According to r²SCAN + T-matrix and Boltzmann transport, ruthenium incorporated on the carbon sublattice (Ru_{C}) in 3C-silicon carbide (F4̄3m, no. 216) (neutral, defect concentration 1 × 10²⁰ cm⁻³) (remark: this method missed its lab check; may not be converged in the phonon mesh) has a phonon thermal conductivity degradation (T = 300 K) of 61 % and a 1/κ_defective − 1/κ_pristine at room temperature of 3.1 m K/kW.